{"compound": "Pb2SnTiO6", "space_group": "P4mm", "method": "SevenNet-l3i5 (machine-learned potential)", "remark": "without LO-TO splitting", "highest phonon wavenumber at q = 0 (without LO–TO splitting) [1/cm]": 816}